Computed values

According to B2GP-PLYP-D3(BJ)//ωB97X-D3(BJ), gaseous GaH3(SMe2) (name: (dimethyl sulfide)trihydridogallium) (remark: not checked against measurements; DFT may falsely share the charge between the ion's pieces) has an adiabatic ionisation potential (AIP) for forming the cation as weakly bound fragments of 8.62 eV. According to ωB97M-V//ωB97X-D3(BJ), gaseous TiF3(AsH3) (name: (arsine)trifluorotitanium) (remark: not checked against measurements) has a first adiabatic ionization energy of 7.48 eV. According to ωB97M-V//ωB97X-D3(BJ), gaseous ZnMeF (name: fluoro(methyl)zinc) (remark: not checked against measurements) has a first adiabatic ionization energy of 10.69 eV. At the r2SCAN-D4//ωB97X-D3(BJ) level, gaseous CrI3 (name: chromium triiodide) (remark: not checked against measurements) shows an AIE (cation rearranges) of 9.27 eV and an adiabatic electron affinity of 3.59 eV. According to B2GP-PLYP-D3(BJ)//ωB97X-D3(BJ), gaseous ZnEt(iBu) (name: ethyl(isobutyl)zinc) (remark: not checked against measurements) has a first adiabatic ionization energy of 7.97 eV. According to ωB97M-V//ωB97X-D3(BJ), gaseous Ga(nBu) (name: butylgallium) (remark: not checked against measurements) has a first adiabatic ionization energy of 7.19 eV. At the ωB97M-V//ωB97X-D3(BJ) level, gaseous BF2(PMe3) (name: difluoro(trimethylphosphine)boron) (remark: not checked against measurements) shows a first adiabatic ionization energy of 4.77 eV. At the ωB97M-V//ωB97X-D3(BJ) level, gaseous SF6 (name: sulfur hexafluoride) (remark: not checked against measurements) shows an adiabatic ionisation potential (AIP) for forming the cation as weakly bound fragments of 13.90 eV and a VDE (anion) of 3.70 eV. According to PBE0-D3(BJ)//ωB97X-D3(BJ), gaseous GaMeI2 (name: diiodo(methyl)gallium) (remark: not checked against measurements) has a first adiabatic ionization energy of 8.84 eV and an adiabatic electron affinity of 1.46 eV. At the ωB97M-V//ωB97X-D3(BJ) level, gaseous RhClBr2 (name: dibromochlororhodium) (remark: not checked against measurements; a ground state's spin is unsure; the ion may have a lower form) shows a first adiabatic ionization energy of 9.87 eV. According to ωB97M-V//ωB97X-D3(BJ), gaseous BOCl2 (name: dichlorooxoboron) (remark: not checked against measurements) has an AIE (cation rearranges) of 10.51 eV, an EA (vertical) of 3.51 eV, an adiabatic electron affinity of 4.11 eV and a VDE (anion) of 4.67 eV. According to B2GP-PLYP-D3(BJ)//ωB97X-D3(BJ), gaseous MoO2ClI (name: chloroiododioxomolybdenum) (remark: not checked against measurements; includes a large, rough spin-orbit shift) has a first adiabatic ionization energy of 10.03 eV. According to B2GP-PLYP-D3(BJ)//ωB97X-D3(BJ), gaseous MnBr(CO)4 (name: bromotetracarbonylmanganese) (remark: not checked against measurements) has a first adiabatic ionization energy of 8.56 eV. According to B2GP-PLYP-D3(BJ)//ωB97X-D3(BJ), gaseous CCl3I (name: trichloroiodomethane) (remark: not checked against measurements) has an adiabatic ionisation potential (AIP) for forming the cation as weakly bound fragments of 9.36 eV, an EA (vertical) of 0.61 eV, an adiabatic electron affinity of 1.73 eV and a VDE (anion) of 2.91 eV. At the ωB97M-V//ωB97X-D3(BJ) level, gaseous In(OSiMe3) (name: (trimethylsiloxo)indium) (remark: not checked against measurements) shows a first adiabatic ionization energy of 8.50 eV. According to r2SCAN-D4//ωB97X-D3(BJ), gaseous CH2=C=CH2 (name: allene) has a first adiabatic ionization energy of 9.30 eV. At the ωB97M-V//ωB97X-D3(BJ) level, gaseous GaF2(C2H4) (name: (ethylene)difluorogallium) (remark: not checked against measurements) shows a first adiabatic ionization energy of 7.60 eV. According to r2SCAN-D4//ωB97X-D3(BJ), gaseous [CuI]2 (name: copper monoiodide dimer) (remark: not checked against measurements) has a first adiabatic ionization energy of 8.21 eV and an adiabatic electron affinity (AEA) for forming the rearranged anion of 1.63 eV. According to B2GP-PLYP-D3(BJ)//ωB97X-D3(BJ), gaseous c-C3F6 (name: hexafluorocyclopropane) (remark: not checked against measurements) has an AIE (cation rearranges) of 10.05 eV and a VDE (anion) of 1.88 eV. At the r2SCAN-D4//ωB97X-D3(BJ) level, gaseous BFCl (name: chlorofluoroboron) shows a first adiabatic ionization energy of 8.02 eV. According to ωB97M-V//ωB97X-D3(BJ), gaseous (CH3)2CHNCNCH(CH3)2 (remark: not checked against measurements) has a first adiabatic ionization energy of 8.32 eV. At the ωB97M-V//ωB97X-D3(BJ) level, gaseous ZnEtCl (name: chloro(ethyl)zinc) (remark: not checked against measurements) shows a first adiabatic ionization energy of 9.53 eV, an adiabatic electron affinity of 0.19 eV and a VDE (anion) of 1.21 eV. At the PBE0-D3(BJ)//ωB97X-D3(BJ) level, gaseous PCl5 (name: phosphorus pentachloride) (remark: not checked against measurements) shows an adiabatic ionisation potential (AIP) for forming the cation as weakly bound fragments of 9.14 eV, an EA (vertical) of 1.63 eV, an adiabatic electron affinity of 2.90 eV and a VDE (anion) of 3.89 eV. According to ωB97M-V//ωB97X-D3(BJ), gaseous MnH(CO)5 (name: pentacarbonylhydridomanganese) (remark: not checked against measurements; far from the other functionals; the double hybrid and the other functionals disagree) has a first adiabatic ionization energy of 8.15 eV. At the ωB97M-V//ωB97X-D3(BJ) level, gaseous CH3CHNC(N(CH3)2)NCH(CH3)2 (remark: not checked against measurements) shows a first adiabatic ionization energy of 7.31 eV. At the ωB97M-V//ωB97X-D3(BJ) level, gaseous O (name: oxygen atom) (remark: not checked against measurements) shows a first adiabatic ionization energy of 13.79 eV. According to r2SCAN-D4//ωB97X-D3(BJ), gaseous CF3Cl (name: chlorotrifluoromethane) has a first adiabatic ionization energy of 12.13 eV. According to CCSD(T)//ωB97X-D3(BJ), gaseous CH2FCHF (name: 1,2-difluoroethyl radical) has a first adiabatic ionization energy of 8.52 eV. At the B2GP-PLYP-D3(BJ)//ωB97X-D3(BJ) level, gaseous AlF3(CO) (name: carbonyltrifluoroaluminium) (remark: not checked against measurements; DFT may falsely share the charge between the ion's pieces) shows an adiabatic ionisation potential (AIP) for forming the cation as weakly bound fragments of 12.85 eV. According to B2GP-PLYP-D3(BJ)//ωB97X-D3(BJ), gaseous ZnMe(CH2Ph) (name: (benzyl)(methyl)zinc) (remark: not checked against measurements) has a first adiabatic ionization energy of 7.65 eV. At the CCSD(T)//ωB97X-D3(BJ) level, gaseous Rh(SiH3) (name: (silyl)rhodium) (remark: not checked against measurements) shows an AIE (cation rearranges) of 7.24 eV, an EA (vertical) of 1.45 eV, an adiabatic electron affinity of 1.58 eV and a VDE (anion) of 1.68 eV. According to PBE0-D3(BJ)//ωB97X-D3(BJ), gaseous SiFClI (name: chlorofluoroiodosilyl radical) has a first adiabatic ionization energy of 7.92 eV.